Relaxed structures from a DFT study of Si on C's site near the interface of SiO2 on 4H-SiC(1-100)

They can include metastable forms and reference structures, such as a clean host or a free molecule. Learned potentials proposed many of the starting structures, and made any amorphous part.

A periodic cell (C159H8O138Si225), relaxed in HSE06:
530
Lattice="12.3112 10.0772 0 -12.3112 10.0772 0 -0.1149 0.7693 25.09" pbc="T T T"
C -7.695 7.192 0.146
Si -4.687 15.038 0.086
Si -4.684 5.168 0.205
Si 4.507 5.287 0.2
C -4.544 7.073 0.2
C 4.499 7.205 0.197
H -9.269 10.035 0.182
H 3.012 10.041 0.206
Si 4.527 15.358 0.182
C 1.508 17.265 0.221
Si 1.468 5.3 0.33
C 1.451 7.19 0.255
Si 1.477 15.376 0.317
Si -1.567 5.15 0.38
C -1.581 7.039 0.391
Si -1.567 15.215 0.375
C -1.512 17.105 0.358
C -6.251 14.618 1.039
Si 3.021 2.789 1.135
Si -9.245 7.764 1.12
Si -6.144 7.769 1.056
Si 5.992 7.867 1.113
Si 3.013 12.878 1.137
C -3.158 14.584 1.142
C 6.072 14.663 1.066
Si -3.126 2.706 1.25
Si -0.017 2.658 1.174
C -3.161 4.548 1.155
C -0.013 4.543 1.194
C 3.022 4.68 1.203
Si -3.105 7.757 1.214
Si -0.052 7.763 1.207
Si 2.993 7.774 1.16
Si 9.326 7.833 1.226
C -9.267 9.63 1.203
C -6.147 9.649 1.175
C -3.123 9.65 1.205
C -0.087 9.64 1.218
C 3.02 9.644 1.23
C 6.112 9.727 1.229
C 9.22 9.719 1.239
Si -6.237 12.743 1.159
Si -0.022 12.727 1.178
Si 6.086 12.781 1.16
C -0.009 14.612 1.185
C 3.029 14.767 1.191
Si -0.001 17.84 1.174
C -0.073 19.722 1.208
Si -3.119 12.751 1.259
C 1.527 2.09 2.04
Si -10.808 10.275 2.05
Si -7.723 10.274 2.035
C -7.776 12.168 2.021
C 1.521 12.172 2.048
C 4.53 12.21 2.026
C -1.559 2.106 2.094
Si -4.653 10.262 2.106
Si -1.593 10.26 2.119
Si 1.481 10.282 2.067
Si 4.553 10.323 2.068
Si 7.657 10.287 2.12
Si 10.745 10.298 2.13
C -1.565 12.148 2.096
C -4.687 12.155 2.082
C 7.628 12.179 2.083
Si -6.204 5.224 2.886
Si -3.135 5.217 2.935
Si 6.109 5.219 2.857
C -6.164 7.12 2.858
C 3.032 7.144 2.942
C 6.124 7.127 2.866
Si -3.14 15.293 2.907
C -0.024 17.184 2.939
C 3.054 17.223 2.915
Si -0.032 5.206 2.965
Si 3.036 5.256 2.963
C -3.109 7.111 2.964
C -0.034 7.106 2.963
Si -0.03 15.283 2.953
Si 3.041 15.337 2.954
C -3.099 17.194 2.953
Si 1.51 2.71 3.824
C -4.672 4.601 3.814
C -1.587 4.6 3.833
C 4.584 4.605 3.802
Si -4.653 7.738 3.822
Si 7.659 7.743 3.804
Si -7.71 7.755 3.786
Si 1.499 7.753 3.847
Si 4.582 7.76 3.804
C -10.811 9.64 3.829
C -7.719 9.642 3.814
C 1.488 9.642 3.842
C 4.577 9.651 3.831
Si -7.747 12.79 3.805
Si -4.667 12.788 3.834
Si -1.574 12.786 3.847
Si 1.506 12.792 3.828
Si 4.56 12.803 3.814
Si 7.647 12.792 3.841
C -4.674 14.68 3.797
C -1.589 14.675 3.815
C 1.508 14.681 3.848
C 4.58 14.69 3.815
Si -1.559 17.814 3.843
Si 1.513 17.829 3.824
Si -1.569 2.716 3.851
C 1.506 4.599 3.855
Si -1.571 7.734 3.853
C -4.648 9.625 3.86
C -1.582 9.622 3.872
C 7.662 9.631 3.863
C 10.741 9.628 3.871
Si -0.029 0.189 4.734
C -0.031 2.086 4.719
Si -9.265 10.265 4.705
Si -6.192 10.268 4.715
Si -3.115 10.263 4.744
Si -0.041 10.268 4.737
Si 3.034 10.269 4.719
Si 6.115 10.271 4.72
Si 9.202 10.264 4.743
C -9.271 12.161 4.706
C -6.205 12.162 4.695
C -3.118 12.162 4.722
C -0.036 12.165 4.72
C 3.035 12.165 4.71
C 6.105 12.165 4.696
C 9.197 12.162 4.723
Si -4.657 5.231 5.594
Si -1.579 5.231 5.608
Si 1.5 5.23 5.626
Si 4.585 5.231 5.582
C -7.717 7.129 5.575
C -4.649 7.122 5.597
C -1.571 7.119 5.623
C 1.503 7.124 5.624
C 4.589 7.127 5.583
C 7.663 7.123 5.584
Si -4.658 15.309 5.581
Si -1.579 15.307 5.594
Si 1.502 15.309 5.62
Si 4.584 15.312 5.589
C -1.565 17.197 5.613
C 1.509 17.203 5.608
Si -0.039 2.71 6.489
Si 3.037 2.708 6.474
C -3.112 4.598 6.487
C -0.048 4.599 6.505
C 3.05 4.599 6.496
Si -6.183 7.75 6.476
Si -3.11 7.748 6.497
Si -0.038 7.746 6.514
Si 3.051 7.745 6.493
Si 6.13 7.749 6.474
C -9.268 9.635 6.483
C -6.185 9.637 6.485
C -3.104 9.636 6.511
C -0.038 9.634 6.508
C 3.038 9.634 6.492
C 6.126 9.636 6.487
C 9.21 9.635 6.508
Si -6.192 12.785 6.46
Si -3.109 12.788 6.493
Si -0.041 12.789 6.489
Si 3.035 12.788 6.478
Si 6.118 12.785 6.463
Si 9.204 12.786 6.495
C -6.195 14.673 6.462
C -3.113 14.677 6.478
C -0.048 14.678 6.497
C 3.048 14.678 6.498
C 6.114 14.673 6.468
Si -3.108 17.824 6.488
Si -0.032 17.823 6.505
Si 3.055 17.824 6.483
C -0.031 19.71 6.504
C -7.728 12.158 7.326
C 4.582 12.158 7.327
C -1.565 2.09 7.397
C 1.493 2.082 7.36
Si -10.807 10.265 7.379
Si -7.727 10.263 7.356
Si -4.646 10.268 7.374
Si -1.567 10.271 7.401
Si 1.499 10.266 7.383
Si 4.583 10.263 7.359
Si 7.668 10.266 7.373
Si 10.748 10.268 7.399
C -4.653 12.161 7.352
C -1.568 12.17 7.397
C 1.49 12.16 7.36
C 7.659 12.159 7.352
C -6.171 7.119 8.243
C 6.142 7.119 8.242
Si -6.192 15.304 8.23
Si 6.118 15.304 8.233
Si -3.106 5.231 8.264
Si -0.054 5.228 8.285
Si 3.051 5.225 8.283
C -3.104 7.123 8.27
C -0.042 7.121 8.294
C 3.058 7.119 8.276
Si -3.106 15.308 8.258
Si -0.054 15.306 8.28
Si 3.05 15.303 8.281
C -3.103 17.201 8.264
C -0.04 17.198 8.288
C 3.058 17.197 8.269
Si 1.483 2.699 9.126
C -4.659 4.596 9.093
C 1.486 4.589 9.148
Si -7.692 7.734 9.14
Si 4.621 7.733 9.143
Si 7.673 7.75 9.149
Si -4.64 7.751 9.149
C -7.718 9.618 9.12
C -4.634 9.636 9.143
C 4.593 9.617 9.122
C 7.679 9.635 9.143
Si -7.721 12.784 9.077
Si -4.651 12.787 9.118
Si 1.482 12.777 9.126
Si 4.589 12.783 9.077
Si 7.66 12.786 9.118
C -4.658 14.674 9.091
C 1.485 14.667 9.145
Si -1.562 2.714 9.185
C -1.587 4.606 9.211
C 4.606 4.596 9.164
Si 1.51 7.744 9.156
Si -1.585 7.751 9.185
C -10.813 9.631 9.157
C -1.558 9.64 9.178
C 1.497 9.631 9.159
C 10.755 9.639 9.176
Si -1.564 12.793 9.184
C -1.588 14.685 9.207
C 4.605 14.673 9.164
Si -1.584 17.827 9.181
Si 1.511 17.822 9.152
C -9.262 12.125 9.906
C 3.048 12.124 9.906
Si -9.253 10.228 10.006
Si 3.058 10.227 10.007
Si -6.185 10.266 9.989
Si -3.098 10.276 10.044
Si 6.127 10.265 9.989
Si 9.216 10.275 10.044
C -6.205 12.148 9.951
C 6.106 12.147 9.95
C -3.119 12.159 10.015
C 9.193 12.157 10.014
C -0.017 2.099 10.106
Si -0.025 10.272 10.086
C -0.018 12.176 10.105
Si -0.025 20.348 10.086
Si -4.664 5.235 10.837
Si -4.663 15.312 10.836
Si 1.481 5.236 10.914
C -7.646 7.114 10.923
C -4.632 7.134 10.93
C 1.518 7.126 10.93
C 4.667 7.113 10.928
C 7.681 7.134 10.932
Si 1.481 15.312 10.909
C 1.516 17.203 10.928
Si 4.648 5.22 10.974
Si -1.596 5.258 11.015
C -1.602 7.152 10.989
Si -1.596 15.334 11.012
Si 4.648 15.297 10.972
C -1.603 17.228 10.988
Si -9.277 12.777 11.602
Si 3.033 12.775 11.601
C 3.033 4.588 11.734
Si -6.244 12.752 11.702
Si 6.067 12.753 11.7
C 3.033 14.663 11.73
C -3.192 4.564 11.774
Si 3.111 7.695 11.769
Si -6.136 7.805 11.823
Si -0.031 7.764 11.803
Si 6.177 7.806 11.828
C -9.237 9.568 11.787
C 3.076 9.568 11.787
C -6.174 9.678 11.754
C -3.091 9.697 11.833
C 6.139 9.679 11.754
C 9.223 9.697 11.834
Si -3.103 12.762 11.786
Si 9.208 12.763 11.784
C -6.104 14.625 11.844
C -3.193 14.641 11.775
C 6.207 14.625 11.844
Si -0.033 17.838 11.805
Si 3.11 17.773 11.765
Si -0.014 2.753 11.921
C -0.047 4.65 11.922
Si -3.138 7.821 11.864
C -0.016 9.627 11.883
Si -0.014 12.827 11.919
C -0.045 14.723 11.914
Si -3.138 17.898 11.869
C -0.019 19.702 11.884
C 1.614 2.052 12.648
Si -7.72 10.28 12.641
Si 4.593 10.28 12.64
C 1.615 12.126 12.649
C -7.798 12.169 12.576
C -4.709 12.197 12.627
C 4.514 12.169 12.575
C 7.603 12.198 12.623
C -1.578 2.089 12.707
Si -10.74 10.222 12.687
Si 1.575 10.219 12.69
Si -4.664 10.33 12.665
Si 7.649 10.333 12.662
C -1.577 12.163 12.707
Si -1.548 10.291 12.787
Si 10.763 10.295 12.792
O -3.614 4.937 13.127
O -3.618 15.021 13.127
O 3.28 6.923 13.222
O 3.286 16.999 13.215
O -0.073 7.106 13.302
O -0.081 17.171 13.302
Si 2.988 5.334 13.438
O -5.925 7.501 13.45
Si 2.991 15.411 13.432
O 6.389 7.508 13.456
O -3.338 7.562 13.491
Si -5.157 14.522 13.504
Si 7.158 14.519 13.502
O -3.339 17.647 13.5
Si 0.082 5.512 13.605
Si 0.086 15.576 13.597
H -1.647 2.48 13.731
H -1.646 12.555 13.731
O 2.124 2.527 13.927
O 2.124 12.606 13.926
O -4.997 12.912 13.863
O 7.314 12.909 13.861
H -7.679 9.831 14.046
H 4.634 9.831 14.046
Si -8.547 12.855 14.11
Si 3.765 12.856 14.107
O 1.562 5.248 14.179
O -10.572 9.722 14.219
O -4.7 9.718 14.178
O 1.754 9.707 14.218
O 7.611 9.73 14.178
O 1.567 15.327 14.173
O 3.999 4.401 14.31
Si -4.65 8.091 14.321
Si 7.66 8.104 14.33
O 4.004 14.48 14.305
O -1.48 9.824 14.358
O 10.829 9.845 14.37
O -5.663 5.117 14.839
O -0.919 5.113 14.804
O -0.907 15.132 14.784
O -5.677 15.195 14.839
O -8.104 12.155 15.469
O 4.205 12.16 15.468
Si 1.788 8.994 15.667
O 2.804 17.812 15.727
Si 1.774 19.072 15.659
O 2.809 7.729 15.772
O -4.636 7.799 15.91
O 7.665 7.831 15.924
Si -1.108 9.398 15.881
O 0.247 18.6 15.946
Si -1.112 19.49 15.892
O 0.26 8.524 15.951
O -1.219 3.07 16.379
Si -0.942 4.664 16.355
O -7.209 6.407 16.434
Si -0.949 14.741 16.351
Si -6.189 15.229 16.366
Si 6.129 15.232 16.362
O 5.096 6.403 16.461
O -1.277 13.16 16.453
O -2.326 8.636 16.586
O -2.344 18.755 16.602
Si -8.301 7.52 16.802
Si 4.02 7.526 16.846
O -10.013 10.077 16.757
O 2.312 10.089 16.752
O -0.798 10.68 16.793
O 11.536 10.677 16.824
Si -8.09 12.903 16.903
Si 4.219 12.914 16.9
O -6.802 13.85 16.944
O 5.505 13.859 16.939
O -2.156 15.532 17.048
O 2.983 3.845 17.084
O 0.478 4.913 17.13
O -2.159 5.381 17.114
O -7.665 9.018 17.056
O 4.657 9.027 17.077
O 2.978 13.929 17.085
O 0.472 14.986 17.125
O -4.861 5.243 17.236
Si -3.773 8.308 17.221
Si 8.524 8.335 17.242
O -4.861 15.333 17.227
Si -0.577 2.038 17.444
Si -0.589 12.096 17.457
O 0.971 2.414 17.715
Si -8.692 10.132 17.706
Si 3.627 10.149 17.709
O 0.964 12.481 17.671
Si 1.566 3.918 17.832
Si 1.554 13.982 17.821
O -8.108 11.632 17.911
O 4.212 11.648 17.911
Si -3.497 5.488 18.011
O -4.498 9.585 17.955
O 7.801 9.596 18.012
Si -3.481 15.584 17.97
O 3.293 17.171 18.194
O -3.605 7.1 18.322
O 3.334 7.117 18.26
O -3.606 17.187 18.323
O -1.266 2.226 18.886
O -1.222 12.206 18.928
O -3.37 14.389 19.072
O -3.443 4.332 19.163
O -9.054 9.567 19.184
O 3.248 9.613 19.19
O 1.859 4.34 19.361
O 1.829 14.366 19.363
Si -8.86 7.99 19.534
Si -4.248 10.164 19.478
Si 8.093 10.161 19.539
Si 3.407 8.046 19.588
O -2.675 9.772 19.618
O 9.686 9.793 19.586
O -4.391 11.821 19.705
O 7.935 11.818 19.827
O -7.354 7.748 20.044
O -0.303 18.319 20.094
O 4.88 7.829 20.202
Si -3.731 13.277 20.228
O -0.552 8.189 20.331
Si 8.589 13.296 20.339
Si -0.979 2.198 20.48
O 2.149 7.655 20.498
O -5.227 9.296 20.486
Si -1.008 12.242 20.53
O 2.297 17.62 20.541
O 7.13 9.264 20.55
Si -1.402 19.444 20.556
Si -1.596 9.376 20.747
Si 1.25 4.37 20.856
O 11.674 10.752 20.914
Si 1.229 14.424 20.86
O 0.225 3.133 20.988
O 0.451 5.774 21.029
O 0.191 13.196 21.027
O 0.461 15.854 21.003
Si 0.761 17.449 20.995
O -2.358 2.77 21.093
Si 0.667 7.378 21.064
Si -6.142 8.05 21.058
Si 6.171 8.052 21.149
O -0.753 10.731 21.059
O -2.406 12.848 21.059
O 6.932 6.624 21.303
O -5.333 6.659 21.276
O -4.56 14.195 21.295
O 7.831 14.231 21.47
O -2.208 18.822 21.768
O -2.581 8.944 21.945
O 2.455 4.171 21.952
O 2.441 14.226 21.95
Si -4.481 15.604 22.111
Si -4.475 5.623 22.192
O -3.013 16.346 22.277
O -3.041 6.408 22.386
O -6.854 8.336 22.476
O 0.647 18.027 22.493
O 0.629 7.91 22.577
O 5.497 8.321 22.603
Si -2.756 17.85 22.872
Si -2.912 7.882 23.083
O -9.374 9.001 23.129
O 2.919 8.992 23.133
O 8.106 8.312 23.378
Si 2.74 4.528 23.504
Si 2.738 14.59 23.5
Si -7.832 8.924 23.599
O -4.932 15.236 23.634
Si 1.402 18.881 23.624
O -4.978 5.452 23.736
Si 1.391 8.803 23.664
Si 4.445 8.931 23.651
O -11.568 10.306 23.693
O 0.755 10.312 23.71
O -7.32 10.477 23.736
O 4.079 5.449 23.773
O 4.961 10.489 23.78
O 4.089 15.494 23.767
O 1.449 5.43 23.922
O -4.296 8.23 23.914
O -1.824 10.94 23.917
O 10.474 10.932 23.918
O -4.661 10.971 23.886
O 1.455 15.506 23.908
O 7.63 10.952 23.961
O -1.654 18.127 24.038
H -1.628 5.499 24.062
O -1.654 8.12 24.079
H -1.631 15.56 24.057
Si -0.342 1.039 24.582
O 2.857 3.281 24.577
Si -0.34 11.116 24.592
Si -6.137 11.183 24.572
Si 6.14 11.212 24.612
Si -3.243 11.277 24.629
O 2.844 13.35 24.582
Si 9.071 11.302 24.652
O -0.112 2.657 24.786
O -0.104 12.731 24.792
O -6.369 12.784 24.769
O 5.943 12.822 24.767
O -3.226 12.892 24.846
O 9.08 12.922 24.833
Si 7.602 7.954 24.911
